Relaxed structures from a DFT study of the reaction O-Ni(acac)* + HCOOH → O-Ni(O2CH)* + Hacac (co-reactant's ligand exchange; following O-H* + Ni(acac)2 → O-Ni(acac)* + Hacac; the grafted Ni is bonded to one O and one OH of the surface) on α-cristobalite SiO2(101) with 4.9 single silanols per nm²

They can include metastable forms and reference structures, such as a clean host or a free molecule. Learned potentials proposed many of the starting structures, and made any amorphous part.

A slab (C6H24NiO68Si32), relaxed in r2SCAN+rVV10 with the first 40 atoms held:
131
Lattice="12.8567 0 0 -2.0524 12.6918 0 0 0 27.5" pbc="T T F"
H 7.08 2.814 6
H 3.353 5.987 6
H -0.375 9.16 6
H 8.755 12.333 6
H 1.73 0.184 6.474
H 10.859 3.357 6.474
H 7.132 6.53 6.474
H 3.405 9.703 6.474
O 5.86 1.102 7.332
O 2.133 4.275 7.332
O 11.262 7.448 7.332
O 7.535 10.621 7.332
Si 6.589 2.542 7.355
Si 2.862 5.715 7.355
Si -0.866 8.888 7.355
Si 8.264 12.061 7.355
Si 2.254 0.294 7.843
O 9.266 0.518 7.774
Si 11.383 3.467 7.843
O 5.539 3.691 7.774
Si 7.656 6.64 7.843
O 1.812 6.864 7.774
Si 3.929 9.813 7.843
O 10.942 10.037 7.774
O 0 2.816 7.898
O 9.129 5.989 7.898
O 5.402 9.162 7.898
O 1.675 12.335 7.898
Si 5.232 0.017 8.345
O 2.383 1.84 8.29
Si 1.505 3.19 8.345
O 11.512 5.013 8.29
Si 10.634 6.363 8.345
O 7.785 8.186 8.29
Si 6.907 9.536 8.345
O 4.058 11.358 8.29
O 7.806 2.577 8.414
O 4.078 5.75 8.414
O 0.351 8.923 8.414
O 9.48 12.096 8.414
Si 10.774 11.238 8.847
Si 9.108 1.719 8.854
O 10.407 2.678 8.863
Si 5.378 4.893 8.856
O 6.681 5.847 8.864
Si 1.65 8.067 8.856
O 2.954 9.019 8.863
O -0.774 12.187 8.866
O 5.244 0.614 9.846
O 1.528 3.844 9.817
O 10.656 7 9.827
O 6.961 10.18 9.816
O 10.51 10.661 10.329
O 8.936 1.153 10.359
O 5.195 4.34 10.367
O 1.46 7.517 10.366
O 0.099 2.164 11.233
O 9.181 5.354 11.246
O 5.462 8.539 11.213
Si 6.266 9.946 11.242
Si 4.619 0.424 11.323
Si 0.864 3.591 11.259
Si 9.979 6.764 11.266
O 1.741 11.732 11.398
O 5.262 11.174 11.531
O 3.644 1.677 11.619
O -0.164 4.793 11.598
O 8.968 7.974 11.601
Si 11.04 10.851 11.844
Si 9.413 1.37 11.893
Si 5.651 4.568 11.906
Si 1.921 7.741 11.904
O -0.353 10.199 11.968
O 10.89 0.781 12.153
O 7.118 3.95 12.181
O 3.397 7.136 12.151
O -1.664 12.413 12.23
O 9.5 2.939 12.268
O 5.772 6.136 12.274
O 2.015 9.293 12.324
O 5.808 0.435 12.423
Si 12.449 1.117 12.372
O 2.021 3.629 12.383
Si 8.672 4.316 12.389
O 11.136 6.769 12.4
Si 4.943 7.519 12.368
O 7.41 9.956 12.386
Si 1.131 10.654 12.447
Si -0.388 5.918 12.74
Si 8.732 9.099 12.746
Si 5.076 12.241 12.739
O 8.374 0.578 12.843
Si 3.342 2.777 12.768
O 0.873 6.927 12.843
O 10.004 10.092 12.833
O 4.596 3.804 12.867
O -0.137 1.787 13.834
O 5.177 8.243 13.814
O 8.914 4.996 13.854
O 1.053 11.207 13.955
H 0.784 1.75 14.136
H 4.955 10.466 14.099
O 4.91 11.431 14.134
O 2.955 2.063 14.169
H 9.827 4.968 14.171
O -0.706 5.2 14.173
H 6.084 8.213 14.151
O 8.376 8.374 14.163
H -0.347 4.315 14.304
H 8.747 7.498 14.313
H 3.505 1.318 14.498
H 6.033 2.35 14.56
H 0.1 10.269 14.635
O -0.264 9.379 15.052
O 4.652 0.205 15.295
Ni 2.307 11.071 15.359
C 0.778 8.735 15.454
O 1.923 9.199 15.535
C 5.759 2.267 15.615
H 4.829 2.823 15.743
H 0.599 7.695 15.739
C 5.566 0.824 15.963
H 6.541 2.719 16.221
O 3.447 10.744 16.742
C 6.365 0.241 16.935
C 4.24 11.583 17.277
H 7.097 0.859 17.433
H 5.951 10.453 17.802
C 5.16 11.01 18.311
H 4.617 10.305 18.94
H 5.617 11.785 18.922

A slab (C6H24NiO68Si32), relaxed in r2SCAN+rVV10 with the first 40 atoms held:
131
Lattice="12.8567 0 0 -2.0524 12.6918 0 0 0 27.5" pbc="T T F"
H 7.08 2.814 6
H 3.353 5.987 6
H -0.375 9.16 6
H 8.755 12.333 6
H 1.73 0.184 6.474
H 10.859 3.357 6.474
H 7.132 6.53 6.474
H 3.405 9.703 6.474
O 5.86 1.102 7.332
O 2.133 4.275 7.332
O 11.262 7.448 7.332
O 7.535 10.621 7.332
Si 6.589 2.542 7.355
Si 2.862 5.715 7.355
Si -0.866 8.888 7.355
Si 8.264 12.061 7.355
Si 2.254 0.294 7.843
O 9.266 0.518 7.774
Si 11.383 3.467 7.843
O 5.539 3.691 7.774
Si 7.656 6.64 7.843
O 1.812 6.864 7.774
Si 3.929 9.813 7.843
O 10.942 10.037 7.774
O 0 2.816 7.898
O 9.129 5.989 7.898
O 5.402 9.162 7.898
O 1.675 12.335 7.898
Si 5.232 0.017 8.345
O 2.383 1.84 8.29
Si 1.505 3.19 8.345
O 11.512 5.013 8.29
Si 10.634 6.363 8.345
O 7.785 8.186 8.29
Si 6.907 9.536 8.345
O 4.058 11.358 8.29
O 7.806 2.577 8.414
O 4.078 5.75 8.414
O 0.351 8.923 8.414
O 9.48 12.096 8.414
Si 9.109 1.721 8.85
Si 5.377 4.887 8.846
O 10.406 2.681 8.862
O 6.675 5.85 8.866
Si 1.653 8.069 8.857
O 2.959 9.017 8.863
Si 10.776 11.237 8.855
O -0.776 12.19 8.864
O 5.239 0.644 9.833
O 1.527 3.86 9.806
O 10.667 7.009 9.822
O 6.896 10.177 9.827
O 5.192 4.254 10.322
O 10.539 10.667 10.347
O 8.95 1.15 10.352
O 1.495 7.524 10.376
O 0.107 2.175 11.225
Si 0.862 3.606 11.246
O 9.15 5.398 11.23
Si 4.582 0.408 11.293
Si 9.979 6.788 11.257
O 5.443 8.592 11.332
Si 6.251 10.004 11.29
O 1.761 11.679 11.278
O 3.571 1.634 11.615
O -0.174 4.804 11.573
O 8.982 8.014 11.579
O 5.265 11.226 11.638
Si 5.664 4.491 11.848
Si 9.435 1.408 11.876
Si 1.915 7.749 11.923
Si 11.072 10.864 11.868
O -0.326 10.22 12.021
O 7.139 3.91 12.142
O 5.774 6.083 12.114
O 10.897 0.796 12.159
O 9.56 2.987 12.204
O 3.392 7.142 12.246
O -1.66 12.43 12.241
O 5.76 0.475 12.404
Si 12.458 1.135 12.373
O 2.033 3.665 12.354
Si 8.681 4.327 12.356
O 11.127 6.771 12.4
Si 4.965 7.444 12.355
O 2.016 9.289 12.376
O 7.44 10.006 12.383
Si 1.173 10.697 12.454
Si 3.324 2.767 12.747
Si -0.4 5.909 12.735
Si 8.745 9.128 12.732
O 8.364 0.686 12.838
O 4.615 3.756 12.833
O 0.867 6.914 12.843
Si 5.057 12.361 12.79
O 10.03 10.094 12.853
O -0.128 1.829 13.825
O 8.899 4.99 13.833
O 1.275 11.451 13.834
O 5.301 7.922 13.904
H 0.795 1.797 14.127
O -0.718 5.161 14.149
H 6.236 8.098 14.113
O 8.329 8.367 14.123
O 2.914 2.128 14.172
H -0.394 4.257 14.245
H 9.807 4.955 14.163
H 8.754 7.521 14.302
O 4.973 11.721 14.271
H 3.444 1.385 14.541
H 4.18 11.227 14.511
H 4.251 8.63 14.734
H 6.222 2.133 14.951
H 2.251 7.652 15.098
O 3.552 9.246 15.145
C 2.365 8.731 15.252
O 4.382 0.35 15.512
O 1.386 9.422 15.52
Ni 1.794 11.289 15.577
H 4.885 2.936 15.753
C 5.713 2.243 15.913
C 5.191 0.91 16.342
H 6.405 2.658 16.642
O 2.296 11.024 17.31
C 5.57 0.345 17.554
C 3.044 11.8 17.994
H 6.243 0.899 18.191
H 3.986 10.361 19.239
C 3.411 11.282 19.351
H 2.502 11.028 19.899
H 3.993 12.003 19.919

A slab (C6H24NiO68Si32), relaxed in r2SCAN+rVV10 with the first 40 atoms held:
131
Lattice="12.8567 0 0 -2.0524 12.6918 0 0 0 27.5" pbc="T T F"
H 7.08 2.814 6
H 3.353 5.987 6
H -0.375 9.16 6
H 8.755 12.333 6
H 1.73 0.184 6.474
H 10.859 3.357 6.474
H 7.132 6.53 6.474
H 3.405 9.703 6.474
O 5.86 1.102 7.332
O 2.133 4.275 7.332
O 11.262 7.448 7.332
O 7.535 10.621 7.332
Si 6.589 2.542 7.355
Si 2.862 5.715 7.355
Si -0.866 8.888 7.355
Si 8.264 12.061 7.355
Si 2.254 0.294 7.843
O 9.266 0.518 7.774
Si 11.383 3.467 7.843
O 5.539 3.691 7.774
Si 7.656 6.64 7.843
O 1.812 6.864 7.774
Si 3.929 9.813 7.843
O 10.942 10.037 7.774
O 0 2.816 7.898
O 9.129 5.989 7.898
O 5.402 9.162 7.898
O 1.675 12.335 7.898
Si 5.232 0.017 8.345
O 2.383 1.84 8.29
Si 1.505 3.19 8.345
O 11.512 5.013 8.29
Si 10.634 6.363 8.345
O 7.785 8.186 8.29
Si 6.907 9.536 8.345
O 4.058 11.358 8.29
O 7.806 2.577 8.414
O 4.078 5.75 8.414
O 0.351 8.923 8.414
O 9.48 12.096 8.414
Si 9.108 1.72 8.852
O 10.407 2.68 8.863
Si 5.377 4.892 8.856
O 6.681 5.847 8.864
Si 1.649 8.067 8.851
O 2.957 9.013 8.865
Si 10.775 11.237 8.853
O -0.777 12.19 8.863
O 5.256 0.638 9.835
O 1.534 3.838 9.819
O 10.661 7.004 9.826
O 6.946 10.174 9.821
O 10.526 10.662 10.34
O 8.94 1.16 10.358
O 5.186 4.342 10.365
O 1.449 7.491 10.354
O 0.072 2.185 11.243
O 9.182 5.368 11.246
O 5.461 8.54 11.246
Si 4.585 0.405 11.29
Si 0.87 3.592 11.26
Si 9.984 6.774 11.264
Si 6.261 9.952 11.254
O 1.7 11.717 11.258
O 3.616 1.663 11.606
O -0.137 4.821 11.583
O 8.976 7.984 11.603
O 5.258 11.175 11.555
Si 9.401 1.387 11.895
Si 5.641 4.556 11.905
Si 1.92 7.772 11.874
Si 11.052 10.861 11.861
O -0.349 10.211 12.013
O 10.871 0.791 12.176
O 7.117 3.956 12.166
O 3.379 7.141 12.167
O 2.032 9.322 12.242
O -1.679 12.429 12.229
O 9.505 2.959 12.265
O 5.75 6.126 12.286
O 5.756 0.402 12.416
Si 12.433 1.128 12.381
O 2.023 3.624 12.389
Si 8.666 4.328 12.382
O 11.146 6.773 12.398
Si 4.93 7.51 12.382
O 7.41 9.961 12.392
Si 1.155 10.696 12.422
Si -0.378 5.927 12.732
Si 8.735 9.107 12.748
Si 5.051 12.263 12.742
O 8.331 0.625 12.831
Si 3.339 2.753 12.767
O 10.002 10.1 12.843
O 4.6 3.777 12.865
O 0.884 6.957 12.861
O -0.145 1.804 13.84
O 8.891 5.016 13.85
O 5.145 8.212 13.85
O 1.241 11.379 13.841
H 0.772 1.738 14.15
H 4.925 10.522 14.124
O 2.96 2.051 14.173
H 9.792 4.962 14.194
O -0.642 5.206 14.17
H 6.066 8.236 14.152
O 8.371 8.368 14.159
O 4.945 11.485 14.164
H -0.328 4.299 14.27
H 8.71 7.474 14.281
H 3.489 1.287 14.492
H 1.635 6.986 14.553
H 6.036 2.396 14.855
O 1.953 9.208 15.101
O 2.294 7.02 15.288
Ni 2.307 11.083 15.302
O 4.614 0.218 15.399
C 2.557 8.26 15.594
C 5.676 2.261 15.879
H 4.723 2.788 15.945
C 5.486 0.8 16.139
H 3.35 8.377 16.333
H 6.392 2.702 16.568
O 3.352 10.671 16.751
C 6.246 0.159 17.114
C 4.114 11.486 17.374
H 6.947 0.75 17.684
H 5.723 10.226 17.949
C 4.975 10.862 18.43
H 5.488 11.609 19.031
H 4.368 10.225 19.073

A slab (C6H24NiO68Si32, net moment 2 μB), relaxed in r2SCAN+rVV10 with the first 40 atoms held:
131
Lattice="12.8567 0 0 -2.0524 12.6918 0 0 0 27.5" pbc="T T F"
H 7.08 2.814 6
H 3.353 5.987 6
H -0.375 9.16 6
H 8.755 12.333 6
H 1.73 0.184 6.474
H 10.859 3.357 6.474
H 7.132 6.53 6.474
H 3.405 9.703 6.474
O 5.86 1.102 7.332
O 2.133 4.275 7.332
O 11.262 7.448 7.332
O 7.535 10.621 7.332
Si 6.589 2.542 7.355
Si 2.862 5.715 7.355
Si -0.866 8.888 7.355
Si 8.264 12.061 7.355
Si 2.254 0.294 7.843
O 9.266 0.518 7.774
Si 11.383 3.467 7.843
O 5.539 3.691 7.774
Si 7.656 6.64 7.843
O 1.812 6.864 7.774
Si 3.929 9.813 7.843
O 10.942 10.037 7.774
O 0 2.816 7.898
O 9.129 5.989 7.898
O 5.402 9.162 7.898
O 1.675 12.335 7.898
Si 5.232 0.017 8.345
O 2.383 1.84 8.29
Si 1.505 3.19 8.345
O 11.512 5.013 8.29
Si 10.634 6.363 8.345
O 7.785 8.186 8.29
Si 6.907 9.536 8.345
O 4.058 11.358 8.29
O 7.806 2.577 8.414
O 4.078 5.75 8.414
O 0.351 8.923 8.414
O 9.48 12.096 8.414
Si 5.382 4.896 8.849
Si 9.102 1.716 8.857
O 10.407 2.671 8.866
O 6.681 5.852 8.862
Si 1.651 8.067 8.854
O 2.955 9.02 8.862
Si 10.779 11.236 8.85
O -0.777 12.194 8.865
O 5.214 0.672 9.818
O 1.518 3.794 9.843
O 10.654 7.001 9.827
O 6.964 10.191 9.813
O 10.576 10.636 10.335
O 8.888 1.145 10.357
O 5.218 4.341 10.355
O 1.465 7.511 10.36
O 5.462 8.54 11.188
Si 6.266 9.944 11.234
Si 4.551 0.462 11.274
O 0.017 2.204 11.326
Si 0.856 3.59 11.299
O 9.243 5.315 11.258
Si 9.995 6.752 11.271
O 1.715 11.739 11.283
O 5.245 11.156 11.532
O 3.579 1.694 11.64
O -0.13 4.839 11.595
O 8.953 7.941 11.607
Si 9.375 1.319 11.894
Si 5.682 4.586 11.886
Si 1.94 7.748 11.892
Si 11.066 10.844 11.865
O 10.844 0.698 12.102
O 3.412 7.127 12.137
O -0.321 10.232 12.1
O 7.145 3.964 12.174
O -1.676 12.414 12.221
O 9.485 2.88 12.297
O 5.81 6.157 12.252
Si 4.955 7.521 12.348
O 2.071 9.311 12.267
O 5.762 0.476 12.351
Si 12.386 1.085 12.398
O 2.002 3.614 12.437
Si 8.705 4.289 12.398
O 11.152 6.797 12.402
O 7.407 9.948 12.382
Si 1.21 10.678 12.415
Si -0.367 5.952 12.747
Si 8.73 9.084 12.737
Si 4.984 12.254 12.686
Si 3.362 2.812 12.807
O 4.614 3.845 12.831
O 0.89 6.964 12.846
O 10.007 10.07 12.82
O 8.33 0.52 12.855
O 5.187 8.26 13.792
O -0.249 1.666 13.898
O 8.954 4.965 13.863
O 1.383 11.325 13.873
O 4.569 11.419 14.049
H 6.089 8.207 14.137
H 4.878 10.502 14.112
H 9.872 4.943 14.172
O -0.713 5.227 14.166
O 8.37 8.378 14.163
O 3.162 2.17 14.266
H 8.752 7.51 14.332
H 0.39 1.165 14.425
H -0.216 4.434 14.393
H 0.327 11.88 14.462
H 3.961 1.76 14.67
H 6.817 2.931 14.69
O -0.444 12.308 15.137
O 5.257 0.881 15.289
Ni 2.737 11.696 15.265
C 6.53 2.8 15.736
H 5.625 3.392 15.887
C 6.234 1.352 15.976
C 0.078 12.347 16.313
H 7.327 3.175 16.374
O 1.233 12.021 16.603
O 3.908 11.172 16.689
C 7.002 0.613 16.872
H 1.458 0.011 17.103
C 4.777 11.944 17.191
H 7.799 1.138 17.378
H 6.339 10.595 17.687
C 5.694 11.313 18.2
H 6.316 12.043 18.713
H 5.102 10.752 18.923

A slab (C5H22NiO66Si32, net moment 2 μB), relaxed in r2SCAN+rVV10 with the first 40 atoms held:
126
Lattice="12.8567 0 0 -2.0524 12.6918 0 0 0 27.5" pbc="T T F"
H 7.08 2.814 6
H 3.353 5.987 6
H -0.375 9.16 6
H 8.755 12.333 6
H 1.73 0.184 6.474
H 10.859 3.357 6.474
H 7.132 6.53 6.474
H 3.405 9.703 6.474
O 5.86 1.102 7.332
O 2.133 4.275 7.332
O 11.262 7.448 7.332
O 7.535 10.621 7.332
Si 6.589 2.542 7.355
Si 2.862 5.715 7.355
Si -0.866 8.888 7.355
Si 8.264 12.061 7.355
Si 2.254 0.294 7.843
O 9.266 0.518 7.774
Si 11.383 3.467 7.843
O 5.539 3.691 7.774
Si 7.656 6.64 7.843
O 1.812 6.864 7.774
Si 3.929 9.813 7.843
O 10.942 10.037 7.774
O 0 2.816 7.898
O 9.129 5.989 7.898
O 5.402 9.162 7.898
O 1.675 12.335 7.898
Si 5.232 0.017 8.345
O 2.383 1.84 8.29
Si 1.505 3.19 8.345
O 11.512 5.013 8.29
Si 10.634 6.363 8.345
O 7.785 8.186 8.29
Si 6.907 9.536 8.345
O 4.058 11.358 8.29
O 7.806 2.577 8.414
O 4.078 5.75 8.414
O 0.351 8.923 8.414
O 9.48 12.096 8.414
Si 9.107 1.719 8.854
O 10.406 2.676 8.865
Si 5.379 4.895 8.853
O 6.681 5.85 8.863
Si 1.65 8.064 8.853
O 2.953 9.019 8.862
Si 10.78 11.237 8.855
O -0.777 12.195 8.863
O 5.211 0.65 9.831
O 1.519 3.84 9.819
O 10.647 7.006 9.824
O 6.949 10.188 9.817
O 1.463 7.471 10.343
O 10.578 10.657 10.347
O 8.928 1.147 10.359
O 5.209 4.34 10.362
O 0.051 2.199 11.249
O 5.432 8.56 11.207
Si 6.249 9.955 11.24
Si 4.538 0.456 11.288
Si 0.835 3.617 11.257
O 9.171 5.375 11.26
Si 9.968 6.787 11.264
O 1.684 11.753 11.332
O 5.244 11.184 11.544
O 3.584 1.713 11.628
O -0.186 4.831 11.57
O 8.955 8.002 11.587
Si 9.399 1.375 11.893
Si 5.658 4.589 11.898
Si 1.918 7.73 11.878
Si 11.066 10.873 11.881
O -0.34 10.238 12.128
O 10.865 0.779 12.177
O 7.117 3.968 12.203
O 3.392 7.118 12.15
O 2.041 9.294 12.207
O -1.674 12.447 12.227
O 9.485 2.943 12.257
O 5.788 6.162 12.251
O 5.751 0.481 12.375
Si 12.425 1.138 12.385
O 1.984 3.659 12.39
Si 8.673 4.329 12.399
O 11.122 6.806 12.399
Si 4.931 7.525 12.359
O 7.383 9.969 12.394
Si 1.196 10.665 12.461
Si -0.403 5.945 12.729
Si 8.721 9.121 12.738
Si 5.011 12.304 12.678
O 8.339 0.583 12.841
Si 3.322 2.834 12.777
O 4.586 3.848 12.85
O 0.865 6.94 12.826
O 9.981 10.124 12.831
O 5.178 8.25 13.807
O -0.169 1.797 13.851
O 8.936 4.986 13.869
O 1.431 11.221 13.924
O -0.754 5.206 14.142
H 6.084 8.181 14.143
O 4.681 11.496 14.093
H 0.742 1.745 14.176
O 2.989 2.182 14.215
H 9.859 4.974 14.162
O 8.365 8.393 14.154
H 5.023 10.591 14.16
H -0.328 4.359 14.316
H 8.778 7.541 14.33
H 3.712 1.679 14.654
H 6.49 3.037 14.993
Ni 2.822 11.626 15.048
O 5.015 0.835 15.341
C 6.06 2.843 15.98
H 5.091 3.346 16
C 5.871 1.367 16.139
H 6.711 3.263 16.742
O 3.69 11.167 16.683
C 6.596 0.656 17.092
C 4.414 11.972 17.348
H 7.28 1.216 17.713
H 5.83 10.584 18.109
C 5.167 11.362 18.493
H 5.749 12.093 19.047
H 4.459 10.872 19.163

A slab (C5H22NiO66Si32, net moment 2 μB), relaxed in r2SCAN+rVV10 with the first 40 atoms held:
126
Lattice="12.8567 0 0 -2.0524 12.6918 0 0 0 27.5" pbc="T T F"
H 7.08 2.814 6
H 3.353 5.987 6
H -0.375 9.16 6
H 8.755 12.333 6
H 1.73 0.184 6.474
H 10.859 3.357 6.474
H 7.132 6.53 6.474
H 3.405 9.703 6.474
O 5.86 1.102 7.332
O 2.133 4.275 7.332
O 11.262 7.448 7.332
O 7.535 10.621 7.332
Si 6.589 2.542 7.355
Si 2.862 5.715 7.355
Si -0.866 8.888 7.355
Si 8.264 12.061 7.355
Si 2.254 0.294 7.843
O 9.266 0.518 7.774
Si 11.383 3.467 7.843
O 5.539 3.691 7.774
Si 7.656 6.64 7.843
O 1.812 6.864 7.774
Si 3.929 9.813 7.843
O 10.942 10.037 7.774
O 0 2.816 7.898
O 9.129 5.989 7.898
O 5.402 9.162 7.898
O 1.675 12.335 7.898
Si 5.232 0.017 8.345
O 2.383 1.84 8.29
Si 1.505 3.19 8.345
O 11.512 5.013 8.29
Si 10.634 6.363 8.345
O 7.785 8.186 8.29
Si 6.907 9.536 8.345
O 4.058 11.358 8.29
O 7.806 2.577 8.414
O 4.078 5.75 8.414
O 0.351 8.923 8.414
O 9.48 12.096 8.414
Si 9.107 1.719 8.854
O 10.407 2.677 8.865
Si 5.379 4.895 8.853
O 6.681 5.85 8.863
Si 1.65 8.064 8.853
O 2.953 9.019 8.862
Si 10.779 11.237 8.854
O -0.777 12.194 8.863
O 5.212 0.649 9.832
O 1.519 3.84 9.819
O 10.647 7.007 9.824
O 6.949 10.187 9.817
O 1.463 7.471 10.343
O 10.576 10.657 10.347
O 8.931 1.147 10.359
O 5.209 4.338 10.361
O 0.056 2.197 11.25
O 5.431 8.56 11.21
Si 6.249 9.955 11.241
Si 4.539 0.455 11.288
Si 0.837 3.617 11.257
O 9.172 5.374 11.257
Si 9.969 6.787 11.264
O 1.686 11.75 11.33
O 5.245 11.185 11.544
O 3.583 1.71 11.628
O -0.186 4.829 11.571
O 8.955 8.002 11.587
Si 9.402 1.376 11.893
Si 5.659 4.587 11.898
Si 1.919 7.728 11.878
Si 11.066 10.871 11.88
O 3.392 7.116 12.15
O -0.34 10.235 12.121
O 10.868 0.781 12.178
O 7.118 3.967 12.201
O 5.788 6.16 12.249
O 2.043 9.293 12.208
O -1.673 12.445 12.227
O 9.488 2.944 12.257
O 5.75 0.48 12.377
Si 12.429 1.137 12.386
O 1.988 3.662 12.389
Si 8.674 4.33 12.398
O 11.123 6.805 12.398
Si 4.931 7.523 12.36
O 7.383 9.97 12.395
Si 1.195 10.662 12.458
Si -0.403 5.944 12.73
Si 8.721 9.12 12.738
Si 5.012 12.306 12.678
O 8.34 0.585 12.839
Si 3.322 2.831 12.777
O 0.865 6.939 12.826
O 9.982 10.122 12.831
O 4.589 3.842 12.851
O 5.178 8.243 13.81
O -0.163 1.796 13.852
O 8.936 4.99 13.867
O 1.421 11.219 13.921
O -0.753 5.205 14.142
H 6.084 8.174 14.146
O 4.682 11.501 14.094
H 0.751 1.748 14.172
O 2.981 2.178 14.212
H 9.858 4.974 14.163
O 8.364 8.392 14.153
H 5.043 10.605 14.174
H -0.33 4.357 14.315
H 8.776 7.539 14.329
H 3.689 1.653 14.651
Ni 2.819 11.587 15.05
H 6.309 3.07 15.084
O 4.961 0.794 15.366
C 5.91 2.824 16.072
H 4.92 3.281 16.129
C 5.788 1.338 16.186
O 3.713 11.119 16.665
H 6.558 3.247 16.835
C 6.537 0.631 17.123
C 4.409 11.936 17.345
H 7.196 1.201 17.762
H 5.898 10.599 18.057
C 5.196 11.327 18.468
H 5.742 12.068 19.046
H 4.516 10.778 19.121

A slab (CH16NiO66Si32), relaxed in r2SCAN+rVV10 with the first 40 atoms held:
116
Lattice="12.8567 0 0 -2.0524 12.6918 0 0 0 27.5" pbc="T T F"
H 7.08 2.814 6
H 3.353 5.987 6
H -0.375 9.16 6
H 8.755 12.333 6
H 1.73 0.184 6.474
H 10.859 3.357 6.474
H 7.132 6.53 6.474
H 3.405 9.703 6.474
O 5.86 1.102 7.332
O 2.133 4.275 7.332
O 11.262 7.448 7.332
O 7.535 10.621 7.332
Si 6.589 2.542 7.355
Si 2.862 5.715 7.355
Si -0.866 8.888 7.355
Si 8.264 12.061 7.355
Si 2.254 0.294 7.843
O 9.266 0.518 7.774
Si 11.383 3.467 7.843
O 5.539 3.691 7.774
Si 7.656 6.64 7.843
O 1.812 6.864 7.774
Si 3.929 9.813 7.843
O 10.942 10.037 7.774
O 0 2.816 7.898
O 9.129 5.989 7.898
O 5.402 9.162 7.898
O 1.675 12.335 7.898
Si 5.232 0.017 8.345
O 2.383 1.84 8.29
Si 1.505 3.19 8.345
O 11.512 5.013 8.29
Si 10.634 6.363 8.345
O 7.785 8.186 8.29
Si 6.907 9.536 8.345
O 4.058 11.358 8.29
O 7.806 2.577 8.414
O 4.078 5.75 8.414
O 0.351 8.923 8.414
O 9.48 12.096 8.414
Si 9.106 1.721 8.85
O 10.407 2.675 8.865
Si 5.377 4.891 8.854
O 6.678 5.849 8.864
Si 1.648 8.065 8.854
O 2.955 9.016 8.864
Si 10.784 11.238 8.857
O -0.777 12.2 8.861
O 5.263 0.684 9.804
O 1.53 3.829 9.827
O 10.649 7.005 9.824
O 6.888 10.17 9.836
O 1.433 7.487 10.345
O 8.921 1.146 10.353
O 5.191 4.309 10.351
O 10.625 10.667 10.361
Si 4.545 0.421 11.218
O 0.041 2.194 11.237
O 9.152 5.381 11.242
O 1.738 11.689 11.169
Si 0.851 3.598 11.266
Si 9.967 6.782 11.263
O 5.471 8.527 11.319
Si 6.252 9.942 11.299
O 3.524 1.63 11.53
O -0.154 4.818 11.592
O 8.972 8.01 11.591
O 5.23 11.15 11.668
Si 9.403 1.39 11.879
Si 5.642 4.512 11.894
Si 1.91 7.712 11.878
Si -1.75 10.892 11.898
O 3.373 7.064 12.096
O 10.858 0.768 12.162
O 9.512 2.957 12.234
O 7.12 3.917 12.158
O 2.065 9.273 12.232
O -0.279 10.312 12.183
O 5.725 0.494 12.333
O 5.748 6.078 12.27
O -1.668 12.466 12.253
Si 12.411 1.146 12.38
O 1.997 3.589 12.411
Si 8.662 4.325 12.377
O 11.121 6.78 12.396
Si 4.905 7.448 12.399
O 7.435 9.995 12.402
Si 1.288 10.692 12.398
Si 3.32 2.706 12.726
Si -0.402 5.932 12.745
Si 8.76 9.127 12.748
Si 4.991 12.364 12.702
O 8.337 0.618 12.837
O 4.59 3.707 12.825
O 0.855 6.941 12.836
O 10.034 10.116 12.835
O -0.212 1.827 13.844
O 8.903 4.989 13.845
O 1.714 11.417 13.758
O 5.025 8.07 13.896
O 3.015 1.905 14.11
H 3.335 0.991 14.165
H 0.692 1.763 14.184
H 9.816 4.965 14.165
O -0.75 5.192 14.155
O 8.417 8.409 14.168
O 4.628 11.76 14.217
H -0.372 4.318 14.301
H 8.79 7.537 14.332
H 5.912 8.17 14.262
Ni 3.047 10.698 14.807
H 5.358 11.435 14.758
O 2.095 9.262 15.66
O 4.119 9.851 16.153
C 3.145 9.055 16.33
H 3.216 8.222 17.035
